## CH3CCHC(CH3)O(ads) → CH3CCHC(CH2)O(ads) + H(ads) on the Mo(110) surface
harmonic transition-state theory on rev-vdW-DF2 results
remark: this method missed its lab check on barriers
log10 of the forward rate constant in s⁻¹ at 200 °C: 8.0
log10 of the forward rate constant in s⁻¹ at 300 °C: 8.8
log10 of the forward rate constant in s⁻¹ at 400 °C: 9.3
log10 of the reverse rate constant in s⁻¹ at 300 °C, per site at unit coverages: 3.3

## CH3NC(CH2)O(ads) → CH3NC(CH)O(ads) + H(ads) on the Ru(10-11) surface
harmonic transition-state theory on RPBE//rev-vdW-DF2 results
log10 of the forward rate constant in s⁻¹ at 200 °C: 10.4
log10 of the forward rate constant in s⁻¹ at 300 °C: 10.9
log10 of the forward rate constant in s⁻¹ at 400 °C: 11.3
log10 of the reverse rate constant in s⁻¹ at 300 °C, per site at unit coverages: 7.5

## ligand-dissociation step Rh(cyclo[CH2CHCHCHCHCH])* ⟶ Rh* + cyclo[CH2CHCHCHCHCH]* at the Rh(211) surface
harmonic transition-state theory on rev-vdW-DF2 results
remark: this method missed its lab check on barriers
log10 of the forward rate constant in s⁻¹ at 200 °C: 6.4
log10 of the forward rate constant in s⁻¹ at 300 °C: 7.5
log10 of the forward rate constant in s⁻¹ at 400 °C: 8.3
log10 of the reverse rate constant in s⁻¹ at 300 °C, per site at unit coverages: 8.1

## the reaction ZnCl2* → ZnCl* + Cl* on Ir(111)
harmonic transition-state theory on RPBE//rev-vdW-DF2 results
log10 of the forward rate constant in s⁻¹ at 200 °C: 13.0
log10 of the forward rate constant in s⁻¹ at 300 °C: 13.1
log10 of the forward rate constant in s⁻¹ at 400 °C: 13.1
log10 of the reverse rate constant in s⁻¹ at 300 °C, per site at unit coverages: 9.6
log10 of the reactive sticking coefficient at 300 °C: 0.0